Computed values

ordered GaP$_{0.2}$As$_{0.8}$ (Cm) / GFN1-xTB (tight binding) / Debye temperature from elastic wave velocities 291.0 K
ZnNiO$_{2}$ (C2/m) / SevenNet-l3i5 (machine-learned potential) (remark: not the ground state) / atomic volume 9.8 A^3/atom
NiAl$_{2}$ (P$\bar{3}$m1), -1.6% uniaxial strain along [0001] / PET-MAD-S 1.6 (machine-learned potential) / E$_{strained}$ − E$_{unstrained}$ 2.953 meV atom⁻¹ / uniaxial stress σ (positive in tension) -4.414 GPa
ZrN (P6$_{3}$/mmc), -1% uniaxial strain along [0001] / DFT (PBEsol) / average DOS within approximately ±0.2 eV of the Fermi level 0.250 states/eV per atom / E$_{strained}$ − E$_{unstrained}$ 1.826 meV atom⁻¹ / uniaxial stress σ (positive in tension) -5.144 GPa
ordered Zr$_{0.25}$Ti$_{0.75}$O$_{2}$ (C222), +0.5% uniaxial strain along [010] / GFN1-xTB (tight binding) (remark: doubtful) / electron band mass 1.26 m₀
ThRu2Ga2 (I4/mmm) / AM05 / ΔH$_{f}$ -0.47 eV atom⁻¹
BiAgSeTe (R3m) / PBE+D3(BJ) (remark: doubtful: the gap is so narrow that the bands may be crossed or inverted) / calculated lowest direct band-gap energy E$_{dir}$ 0.946 eV
ordered W$_{0.5}$Mo$_{0.5}$Te$_{2}$, free-standing 2D crystal / DFT (PBE) / conduction band minimum below the vacuum level 3.60 eV
Pt$_{2}$Si$_{3}$ (P6$_{3}$/mmc), +1% uniaxial strain along [1-100] / DFT (PBE) / average DOS within approximately ±0.2 eV of the Fermi level 0.307 states/eV per atom / E$_{strained}$ − E$_{unstrained}$ 0.322 meV atom⁻¹ / uniaxial stress σ (positive in tension) 0.728 GPa
alpha-VSO$_{5}$ (P4/n), no spin / DFT (PBEsol) / energy difference E − E$_{FM}$ (reference initialized as FM) 362.6 meV per V atom
FeCoS$_{2}$ (Imm2) / MACE-MPA-0 (machine-learned potential) / ΔH$_{f}$ -0.25 eV atom⁻¹
SnGeSi (Imm2), +3% uniaxial strain along [100] / LAK / atomic volume 27.3 A^3/atom